SnGe2SiO8 in C2, +1.5% biaxial strain in the (100) plane
functional: DFT-PBEsol
E(ε) − E(0): 0.362 meV/atom
mean in-plane normal stress in the tension-positive convention: 0.544 GPa

CdZn3S2Se2 in P3m1, -2.4% uniaxial strain along [1-100]
functional: Stillinger-Weber (force field)
E(ε) − E(0): 3.483 meV/atom
uniaxial stress (+ tensile, − compressive): -2.055 GPa

SnMgGe$_{2}$N$_{4}$ in Cm, ε$_{biax}$ = +2.4% in the (001) plane, all other strains zero
functional: PET-MAD-S 1.6+D3(BJ) (machine-learned potential)
E(ε) − E(0): 11.34 meV/atom
mean in-plane normal stress in the tension-positive convention: 5.497 GPa

WO$_{3}$ (tungsten trioxide) in Pm$\bar{3}$m, +0.75% equibiaxial strain in (110)
functional: rVV10
E(ε) − E(0): 1.618 meV/atom
mean in-plane normal stress in the tension-positive convention: 3.100 GPa

ThGa$_{2}$ in I4$_{1}$/amd, +1.6% equibiaxial strain in (001)
functional: AM05
E(ε) − E(0): 6.216 meV/atom
mean in-plane normal stress in the tension-positive convention: 2.961 GPa

TlI, sheet, +3% biaxial strain in its plane
functional: DFT-PBEsol
E(ε) − E(0): 9.219 meV/atom
mean in-plane 2D stress (positive = tensile): 0.820 N/m

YAlO$_{3}$ (yttrium orthoaluminate) in R$\bar{3}$c, +2% equibiaxial strain in (0001)
functional: DFT-PBEsol
E(ε) − E(0): 11.81 meV/atom
mean in-plane normal stress in the tension-positive convention: 9.367 GPa

Sr$_{4}$AgCuO$_{8}$ in C2/m, -3% equibiaxial strain in (001)
functional: MACE-MPA-0 (machine-learned potential)
E(ε) − E(0): 16.86 meV/atom
mean in-plane normal stress in the tension-positive convention: -6.649 GPa

Sn$_{3}$GeSi in R3m, -3% equibiaxial strain in (0001)
functional: GFN1-xTB (tight binding)
E(ε) − E(0): 13.74 meV/atom
mean in-plane normal stress in the tension-positive convention: -2.416 GPa

HgZn$_{3}$Se$_{2}$Te$_{2}$ in Pmm2, -0.5% equibiaxial strain in (001)
functional: PET-OMat-S (machine-learned potential)
E(ε) − E(0): 0.247 meV/atom
mean in-plane normal stress in the tension-positive convention: -0.281 GPa

Cd$_{5}$S$_{4}$Te in R3m, +0.75% [0001] uniaxial strain
functional: Stillinger-Weber (force field)
E(ε) − E(0): 0.442 meV/atom
uniaxial stress (+ tensile, − compressive): 0.714 GPa

W$_{4}$S$_{7}$Se in P3m1, +1.6% equibiaxial strain in (0001)
functional: PBE+D3(BJ)
E(ε) − E(0): 8.036 meV/atom
mean in-plane normal stress in the tension-positive convention: 4.420 GPa